Simulation summary

With r²SCAN, under hydrostatic pressure, we obtain for ScAlO3 (No. 161) a B (hydrostatic compression) of 188 GPa.

With r²SCAN, under hydrostatic pressure, we obtain for Tc2MnB3 (No. 63) a B (hydrostatic compression) of 292 GPa.